Simulation summary

compound & measured & functional & computed E_g [eV] \\
\hline
chalcopyrite zinc germanium arsenide & band gap = 1.15 eV (chalcopyrite, at Γ) & DFT (LDA) & 0.21 \\